When the (100) surface of Ti2CN in Fd-3m is calculated with the study of adsorption in BEEF-vdW (on RPBE's structures), the spread of the adsorption energy of H over BEEF-vdW's ensemble is 0.11 eV.
When the (001) surface of Mn9Cu2Al5 in P4mm (slab: large) is calculated with the study of adsorption in BEEF-vdW (on RPBE's structures), the spread of the adsorption energy of H over BEEF-vdW's ensemble is 0.10 eV, the spread of the adsorption energy of N over BEEF-vdW's ensemble is 0.28 eV and the spread of the adsorption energy of H less that of N over BEEF-vdW's ensemble is 0.25 eV.
We ran the study of adsorption in BEEF-vdW (on RPBE's structures) on the (001) face of PbIn2Ti3 in Pmma, orthorhombic (slab: large) and found that its spread of the adsorption energy of H over BEEF-vdW's ensemble is 0.15 eV, its spread of the adsorption energy of N over BEEF-vdW's ensemble is 0.35 eV and its spread of the adsorption energy of H less that of N over BEEF-vdW's ensemble is 0.21 eV.
When the (0001) face of Ti4Mg2N3 in R-3m, rhombohedral (slab: large) is calculated with the study of adsorption in BEEF-vdW (on RPBE's structures), the spread of the adsorption energy of H over BEEF-vdW's ensemble is 0.15 eV.
When the (0001) surface of Zr2TiGe2C2 in P-3m1 (slab: large) is calculated with the study of adsorption in BEEF-vdW (on RPBE's structures), the spread of the adsorption energy of H over BEEF-vdW's ensemble is 0.12 eV, the spread of the adsorption energy of OH over BEEF-vdW's ensemble is 0.18 eV and the spread of the adsorption energy of H less that of OH over BEEF-vdW's ensemble is 0.09 eV.
We ran the study of adsorption in BEEF-vdW (on RPBE's structures) on the (0001) face of Hf9In4N6 in P-3m1, trigonal (slab: large) and found that its spread of the adsorption energy of H over BEEF-vdW's ensemble is 0.12 eV.
We ran the study of adsorption in BEEF-vdW (on RPBE's structures) on the (10-11) face of Co3NiGe6Te6 in R-3, rhombohedral (slab: large) and found that its spread of the adsorption energy of H over BEEF-vdW's ensemble is 0.08 eV, its spread of the adsorption energy of O over BEEF-vdW's ensemble is 0.31 eV and its spread of the adsorption energy of H less that of O over BEEF-vdW's ensemble is 0.29 eV.
When the (001) surface of Mo16Ga5Al7B16 in Cmm2 (slab: large) is calculated with the study of adsorption in BEEF-vdW (on RPBE's structures), the spread of the adsorption energy of H over BEEF-vdW's ensemble is 0.10 eV.